{"formula": "B1 Ir1", "sg": "P4/nmm", "xc": "optB88-vdW", "calculated VBM–CBM gap [eV]": 0.00}
{"formula": "C1 Hf2 Se1", "sg": "R-3m", "xc": "HSEsol", "calculated VBM–CBM gap [eV]": 0.00}
{"formula": "Nb2 Sn1 Ti1", "sg": "P42/mmc", "xc": "r2SCAN", "calculated VBM–CBM gap [eV]": 0.00}
{"formula": "Cs2ThIBr5", "sg": "Cm", "xc": "HSE06", "calculated VBM–CBM gap [eV]": 4.84}
{"formula": "TaTiVN3", "sg": "P3", "xc": "HSE06", "calculated VBM–CBM gap [eV]": 0.00}
{"formula": "Au1 O5 P1 Zr1", "sg": "C2/c", "xc": "r²SCAN+D3(BJ)", "calculated VBM–CBM gap [eV]": 2.76}
{"formula": "WSTe", "sg": "P-3m1", "xc": "B1WC", "calculated VBM–CBM gap [eV]": 0.95}
{"formula": "RbTaF6", "sg": "Fm-3m", "xc": "vdW-DF-C09", "calculated VBM–CBM gap [eV]": 6.58}